DFT results

A Zn atom (bonded to 5 O; 2.62 Å from the defect) at interstitial H (charge -1; as a hydroxyl; nearest metals Zn at 2.6 Å, In at 2.7 Å, In at 2.7 Å, Ga at 3.0 Å and Ga at 3.3 Å) in low-density amorphous InGaZnO4 (5.24 g/cm³) was studied in HSE06 on r²SCAN geometries (remark: such values missed their lab check; a learned potential made the glass; metals trap two of the electrons, and in HSE06 such forms are almost never as stable as charge +1; includes a lasting rearrangement of the glass), where its quadrupole coupling C_Q of ⁶⁷Zn equals -34.5 MHz.